Simulation summary

| Compound | Space group | Case | Theory | n-type DOS effective mass m<sub>d</sub>* from non-SOC HSE06 bands [m₀] |
|---|---|---|---|---|
| Ca<sub>5</sub>Au<sub>2</sub>N<sub>4</sub> | P4/ncc, No. 130 | carriers: electrons | HSE06 without spin-orbit coupling, at 300 K | 1.61 |
| layered perovskite Sr<sub>2</sub>Nb<sub>2</sub>O<sub>7</sub> | Cmc2<sub>1</sub>, No. 36 | carriers: electrons | HSE06 without spin-orbit coupling, at 300 K | 1.32 |